Relaxed structures from a DFT study of Ru(EtCp)2 adsorbed on TiN(111), with a full layer of NH in the places of the next N

They can include metastable forms and reference structures, such as a clean host or a free molecule. Learned potentials proposed many of the starting structures, and made any amorphous part.

A slab (C14H37N76O19RuTi76), relaxed in r2SCAN+rVV10 with the first 76 atoms held:
223
Lattice="13.0203 0 0 -6.5102 11.2759 0 0 0 34" pbc="T T F"
O 1.713 0.198 5
O 6.853 0.791 5
O 11.992 1.385 5
O 4.112 1.978 5
O 9.251 2.572 5
O 1.371 3.165 5
O 6.51 3.759 5
O -1.371 4.352 5
O 3.769 4.946 5
O 8.909 5.539 5
O 1.028 6.133 5
O 6.168 6.726 5
O -1.713 7.319 5
O 3.426 7.913 5
O -4.454 8.506 5
O 0.685 9.1 5
O 5.825 9.693 5
O -2.056 10.287 5
O 3.084 10.88 5
Ti 3.426 0.396 5.95
Ti 8.566 0.989 5.95
Ti 0.685 1.583 5.95
Ti 5.825 2.176 5.95
Ti 10.964 2.769 5.95
Ti 3.084 3.363 5.95
Ti 8.223 3.957 5.95
Ti 0.343 4.55 5.95
Ti 5.482 5.143 5.95
Ti -2.398 5.737 5.95
Ti 2.741 6.33 5.95
Ti 7.881 6.924 5.95
Ti 0 7.517 5.95
Ti 5.14 8.111 5.95
Ti -2.741 8.704 5.95
Ti 2.398 9.298 5.95
Ti -5.482 9.891 5.95
Ti -0.343 10.485 5.95
Ti 4.797 11.078 5.95
N 0 0 7.17
N 5.14 0.594 7.17
N 10.279 1.187 7.17
N 2.398 1.78 7.17
N 7.538 2.374 7.17
N -0.343 2.967 7.17
N 4.797 3.561 7.17
N 9.937 4.154 7.17
N 2.056 4.748 7.17
N 7.195 5.341 7.17
N -0.685 5.935 7.17
N 4.454 6.528 7.17
N -3.426 7.122 7.17
N 1.713 7.715 7.17
N 6.853 8.309 7.17
N -1.028 8.902 7.17
N 4.112 9.495 7.17
N -3.769 10.089 7.17
N 1.371 10.682 7.17
Ti 1.713 0.198 8.389
Ti 6.853 0.791 8.389
Ti 11.992 1.385 8.389
Ti 4.112 1.978 8.389
Ti 9.251 2.572 8.389
Ti 1.371 3.165 8.389
Ti 6.51 3.759 8.389
Ti -1.371 4.352 8.389
Ti 3.769 4.946 8.389
Ti 8.909 5.539 8.389
Ti 1.028 6.133 8.389
Ti 6.168 6.726 8.389
Ti -1.713 7.319 8.389
Ti 3.426 7.913 8.389
Ti -4.454 8.506 8.389
Ti 0.685 9.1 8.389
Ti 5.825 9.693 8.389
Ti -2.056 10.287 8.389
Ti 3.084 10.88 8.389
N 3.428 0.395 9.609
N 8.565 0.99 9.609
N 0.686 1.583 9.609
N 5.826 2.176 9.609
N 10.965 2.771 9.61
N 3.085 3.364 9.608
N 8.224 3.957 9.61
N 0.343 4.551 9.61
N 5.484 5.144 9.609
N -2.397 5.737 9.611
N 2.742 6.332 9.61
N 7.882 6.924 9.61
N 0 7.517 9.61
N 5.141 8.111 9.609
N -2.741 8.705 9.611
N 2.398 9.297 9.609
N -5.481 9.891 9.609
N -0.343 10.485 9.61
N 4.797 11.078 9.609
Ti 5.141 0.595 10.833
Ti 10.279 1.188 10.827
Ti 2.401 1.78 10.83
Ti 7.539 2.374 10.831
Ti -0.342 2.97 10.831
Ti 4.802 3.562 10.828
Ti 9.939 4.155 10.836
Ti 2.057 4.75 10.828
Ti 7.199 5.342 10.832
Ti -0.683 5.934 10.837
Ti 4.458 6.528 10.83
Ti -3.424 7.122 10.831
Ti 1.715 7.716 10.832
Ti 6.854 8.308 10.832
Ti -1.026 8.902 10.83
Ti 4.112 9.494 10.829
Ti -3.769 10.091 10.836
Ti 1.373 10.682 10.832
Ti -6.509 11.274 10.829
N 11.99 1.386 12.044
N 4.115 1.976 12.049
N 1.369 3.169 12.045
N 3.772 4.949 12.045
N 5.826 9.691 12.048
N 3.082 10.88 12.047
N 1.715 0.197 12.052
N 6.853 0.792 12.051
N 9.252 2.571 12.051
N 6.511 3.759 12.051
N -1.367 4.351 12.058
N 8.91 5.54 12.052
N 1.029 6.13 12.054
N 6.168 6.727 12.051
N -1.714 7.32 12.051
N 3.428 7.914 12.05
N -4.454 8.506 12.052
N 0.685 9.1 12.051
N -2.056 10.288 12.053
Ti 3.426 0.398 13.296
Ti 8.566 0.992 13.28
Ti 0.692 1.578 13.267
Ti 5.824 2.178 13.287
Ti 10.968 2.768 13.29
Ti 3.089 3.364 13.26
Ti 8.22 3.957 13.282
Ti 0.346 4.547 13.301
Ti 5.483 5.146 13.284
Ti -2.398 5.736 13.287
Ti 2.74 6.332 13.28
Ti 7.883 6.925 13.282
Ti 0.002 7.521 13.28
Ti 5.14 8.114 13.285
Ti -2.738 8.703 13.285
Ti 2.398 9.3 13.284
Ti -5.48 9.892 13.289
Ti -0.342 10.485 13.282
Ti 4.792 11.078 13.268
N -0.001 0.003 14.338
N 2.399 1.788 14.343
N 9.934 4.152 14.35
N 5.141 0.594 14.36
N 10.283 1.185 14.356
N 7.539 2.374 14.356
N -0.338 2.956 14.357
N 4.793 3.563 14.353
N 2.064 4.744 14.351
N 7.196 5.342 14.356
N -0.685 5.937 14.357
N 4.454 6.527 14.356
N -3.425 7.12 14.358
N 1.715 7.716 14.354
N 6.853 8.311 14.358
N -1.026 8.902 14.356
N 4.113 9.5 14.354
N -3.768 10.088 14.359
N 1.372 10.684 14.355
H 2.374 1.906 15.35
H 6.403 11.266 15.343
H 5.152 0.573 15.374
H 10.258 1.157 15.37
H 7.543 2.37 15.371
H -0.293 2.828 15.362
H 4.786 3.57 15.368
H 9.917 4.157 15.363
H 2.179 4.719 15.357
H 7.2 5.342 15.37
H -0.692 5.996 15.37
H 4.462 6.534 15.371
H -3.434 7.131 15.373
H 1.711 7.703 15.369
H 6.864 8.297 15.373
H -1.022 8.901 15.371
H 4.103 9.505 15.368
H -3.758 10.088 15.374
H 1.372 10.68 15.369
H 0.423 4.432 16.318
H 1.253 0.622 16.608
H 11.153 3.086 16.966
H -2.5 5.508 17.13
H 5.746 10.374 17.053
H 11.717 0.779 17.154
H 3.636 1.697 17.208
C 0.51 4.441 17.395
C 1.595 0.861 17.605
H 9.167 4.468 17.594
H 2.559 5.284 17.738
C 5.265 11.111 17.701
C 2.867 1.432 17.92
C -1.889 3.588 17.94
C 10.176 4.783 17.872
H 4.248 10.765 17.893
C 1.636 4.897 18.145
C -0.505 4.013 18.309
Ru 1.296 2.792 18.615
H 10.761 2.856 18.665
C 0.876 0.649 18.825
H -2.9 5.293 18.836
C 12.551 0.01 18.999
C 2.947 1.573 19.338
C 1.324 4.758 19.533
H 6.175 10.306 19.474
C 0.004 4.216 19.631
H 11.969 0.609 19.707
C 1.721 1.094 19.894
H 3.783 1.972 19.892
H 1.968 5.017 20.359
H -0.524 3.996 20.547
H 1.469 1.062 20.944
